When Si at the Σ5 (210)[001] symmetric tilt grain boundary in fcc Ir (substituting for Ir 2.8 Å from the boundary plane, one solute atom per 0.83 nm²) is calculated with DFT (r2SCAN) (remark: this method missed its lab check), the segregation energy ΔE_seg from a bulk Ir substitutional site (negative if bound) is -0.32 eV.